DFT results

rSCAN run on NbLi2O2 [C2/m] finished: calculated electronic band gap = 0.00 eV
MS2 run on ScTi3N [Pm-3m], 1.5 GPa finished: calculated electronic band gap = 0.00 eV